Calculated properties

According to WC, CrCu3Te2Se2 (Cmm2) has a magnetic moment of 0.1 μB per atom.
According to DFT (r2SCAN), In4SSe (C2/m) has a volume of 27 Å³ per atom.